{"compound": "cubic boron nitride", "system": "pair made of a magnesium-on-boron substitution and a nitrogen vacancy, charge +1, spin 1/2, about C3v symmetry, nucleus: B with 4 N at 1.54 to 1.61 Å, 2.37 Å from the atom with the most spin, mean of 6 alike", "method": "DFT-HSE06", "remark": "in a test radical the isotropic part was over 25% off the all-electron value", "isotropic ¹¹B hyperfine coupling a [MHz]": 5.34, "axial ¹¹B hyperfine coupling b (A∥ = a + 2b) [MHz]": 1.00}